DFT results

According to r²SCAN+rVV10//rev-vdW-DF2, HN(CH3)2 adsorbed on Pt(111) (remark: the same calculation in rev-vdW-DF2 missed its lab check on binding energies) has a harmonic free energy of adsorption at 10 Pa (200 °C) of -0.43 eV, a harmonic free energy of adsorption at 10 Pa (300 °C) of -0.18 eV and a harmonic free energy of adsorption at 10 Pa (400 °C) of 0.08 eV.